With HSE06+SOC, we obtain for negative charge carriers (e⁻) in rhombohedral Al1 In1 O3 (space group No. 148) a S (300 K, doping 1e+18 cm⁻³) of -343 uV/K, a S (300 K, doping 1e+19 cm⁻³) of -160 uV/K and a S (300 K, doping 1e+20 cm⁻³) of -44 uV/K.
Calculations on tetragonal Cl6 Cs2 Hg1 Pd1 (space group No. 139) with r2SCAN+rVV10 (remark: without LO-TO splitting) yield a highest optical phonon frequency at Γ of 337 1/cm.
With HSE06+SOC, we obtain for valence-band holes in monoclinic Hf1 Mg3 N6 Ti2 (space group No. 12) a maximum power factor per unit relaxation time (PF/τ) at 300 K of 13 ×10¹⁰ W/(m K² s), a maximum power factor per unit relaxation time (PF/τ) at 600 K of 40 ×10¹⁰ W/(m K² s) and a maximum power factor per unit relaxation time (PF/τ) at 900 K of 72 ×10¹⁰ W/(m K² s).
With r2SCAN+U, we obtain for triclinic Mg1 Ni1 O8 W2 (space group No. 1) (remark: without LO-TO splitting) a highest optical phonon frequency at Γ of 949 1/cm.
Calculations on Bi2NiPtO6 (space group R3) with r2SCAN+U and HSE06 yield a maximum polar-mode LO frequency ωLO of 632 1/cm.
Calculations on orthorhombic Cs1 Ho1 S4 Si1 (space group No. 19) with r2SCAN+rVV10 and r2SCAN (remark: signs depend on the cell's orientation) yield a piezoelectric modulus e14 of 0.00 C/m2, a piezoelectric modulus e25 of 0.02 C/m2 and a piezoelectric modulus e36 of -0.04 C/m2.
Calculations on YCrTiO5 (space group Pbam) (at 600 K) with r2SCAN+U yield a Λ_median of heat-carrying phonons of 12 nm, a median velocity of the phonons responsible for heat conduction of 3.8 km/s and a median phonon lifetime (heat-carrying modes) of 2.3 ps.
With HSE06 hybrid DFT, we obtain for O 1s in mullite-type Bi2Al4O9 an EB measured from E_VBM of 527.24 eV.
Calculations on BiMnO3 (space group Pnma) (at 300 K) with r2SCAN+U yield a phonon thermal conductivity (κph) of 2.1 W m⁻¹ K⁻¹, a lattice thermal conductivity κl in the absence of isotopic disorder of 2.1 W m⁻¹ K⁻¹, a lattice thermal conductivity including grain-boundary scattering (100 nm grains) of 1.9 W m⁻¹ K⁻¹, a lattice thermal diffusivity of 0.72 mm²/s, a constant-volume heat capacity of 2.87 MJ/(m³ K) and a Cv-weighted anharmonic phonon linewidth as % of frequency of 5.8.
Calculations on valence-band holes in rhombohedral Ho1 Se2 Tl1 (space group No. 166) with r2SCAN+SOC yield a S (900 K, doping 1e+18 cm⁻³) of 488 uV/K, a S (900 K, doping 1e+19 cm⁻³) of 294 uV/K and a S (900 K, doping 1e+20 cm⁻³) of 127 uV/K.
With r2SCAN+rVV10, we obtain for tetragonal ordered AlSb0.5As0.5 (space group No. 122) a mass-specific heat capacity at 300 K of 0.358 J/(g K).
Calculations on orthorhombic Al1 Mn1 S4 Zn1 (space group No. 74) (at 300 K) with r2SCAN meta-GGA yield a Λ_median of heat-carrying phonons of 65 nm, a median velocity of the phonons responsible for heat conduction of 3.5 km/s and a median phonon lifetime (heat-carrying modes) of 19 ps.